Computed values

We ran HSE06 on a slab model of the (10-10) surface of TiCoGe (slab thickness of about 10 Å, indexed in the ordered cell, Co atoms nearest the surface replaced with Pd) and found that its work function is 4.8 eV.

When the (11-20) surface of Pt2AgB (space group No. 160) (9.1 Å thick) is calculated with r²SCAN, the work function is 4.8 eV.

We ran r2SCAN+SOC on the (10-10) surface of BaCu2Al (space group No. 194) (3.7 Å thick) and found that its work function is 3.6 eV.

When the (101) surface of Mg2TiAu3 (space group P4/mmm) (12.0 Å film) is calculated with r²SCAN, the work function is 4.0 eV.

When the (11-20) surface of C40 TiSi2 (3.9 Å thick) is calculated with r²SCAN, the work function is 3.8 eV. In experiments on TiSi2 (Fddd), the work function is 3.95 eV.

When the (110) surface of BaHg2 (space group No. 74) (8.6 Å thick) is calculated with HSE06, the work function is 2.8 eV.

When the (001) surface of Ca8PtIn2 (space group No. 12) (20.2 Å thick) is calculated with OFR2, the work function is 2.9 eV.

When the (001) surface of Nb10Mo (space group No. 12) (6.2 Å thick) is calculated with r²SCAN, the work function is 3.6 eV.

We ran HSE12s on the (0001) surface of Ta2Mo3 (space group No. 166) (4.6 Å thick) and found that its work function is 3.5 eV.

When a nanosheet of NbTe3 (space group No. 63) (2L) is calculated with rev-vdW-DF2, the work function is 5.1 eV.

We ran PBEsol on the (100) surface of PdGeBi (space group No. 12) (13.1 Å thick) and found that its work function is 4.2 eV.

When a (101) film of Mg2HfZn3 (about 12 Å thick ({310} on the underlying cubic axes), with Li for the outermost Mg) is calculated with r²SCAN, the work function is 3.7 eV.

When the (110) surface of TaWGe2Si2 (space group P4/mmm) (11.6 Å film) is calculated with HSE12s+SOC, the work function is 4.4 eV.

When the (110) surface of Ag3CuAl2 (space group No. 99) (4.3 Å thick) is calculated with GAM, the work function is 4.1 eV.

When the (100) surface of Sc5Fe (space group No. 12) (15.3 Å thick) is calculated with PBEsol, the work function is 3.1 eV.

We ran HISS on the (010) surface of NiCu2Al2 (space group Cm) (3.5 Å film) and found that its work function is 4.2 eV.

We ran PBEsol on the (010) surface of HfPTe (space group No. 71) (11.1 Å thick) and found that its work function is 4.7 eV.

We ran r²SCAN on the (11-20) surface of HfTiNbN3 (space group No. 156) (4.6 Å thick) and found that its work function is 3.5 eV.

When the (001) surface of LiRuO3 (space group P21/m) (7.1 Å film) is calculated with r2SCAN+rVV10, the work function is 5.9 eV.

We ran r²SCAN on the (11-20) surface of V2RhC (space group R3m) (5.7 Å film) and found that its work function is 4.1 eV.

We ran r2SCAN+SOC on the (0001) surface of Pt3Al2 (space group No. 194) (6.5 Å thick) and found that its work function is 4.8 eV.

When the (10-10) surface of TaWCo4 (space group No. 186) (12.1 Å thick) is calculated with HSE06, the work function is 4.3 eV.

When the (010) surface of NiCu2Sn4 (space group No. 12) (6.2 Å thick) is calculated with HSE06, the work function is 4.4 eV.

We ran HSE06 on a slab model of the (110) surface of ScSbSe (slab thickness of about 11 Å, indexed in the ordered cell, Sc atoms nearest the surface replaced with Al) and found that its work function is 3.7 eV.